DFT results

1. RhCl(PF3)2 adsorbed on Rh(111) precovered with 11.4 Al per nm², 1.57 nm² cell: RPBE//rev-vdW-DF2 (remark: the same calculation in rev-vdW-DF2 missed its lab check on clean surfaces; the surface itself rearranges; the layer rearranges into a lower form than its reference; an adsorbed state may be short-lived; it may split as it lands; the search may have missed a lower arrangement of the layer) energy of adsorption (negative = exothermic) -3.26 eV
2. BH3 adsorbed on Mo(321) precovered with 6.3 I per nm², 1.11 nm² cell: rev-vdW-DF2 (remark: this method missed its lab check on clean surfaces) energy of adsorption (negative = exothermic) -2.22 eV, adsorption energy relative to that on the clean surface (positive = destabilized) 0.66 eV